DFT results

Within r²SCAN, BaAgCuPb2 [P4/nmm, tetragonal] is found to have a ρ of 8.982 g/cc, a mean nearest-neighbour (NN) spacing of 2.944 Å, an a of 4.901 Å, a unit cell dimension c of 11.13 Å and a Pb-site bond distance averaged over the first neighbor shell of 2.826 Å.
Within PET-OMat-S (machine-learned potential), La4Y2Ge3Se3 [C2/m, monoclinic] is found to have a lowest zone-centre optic mode frequency (negative when imaginary) of 84.91 1/cm.